formula & symmetry & method & calculated density [g/cc] \\
\hline
Sr2PdZn3Sn4 & #115 & r2SCAN & 6.58 \\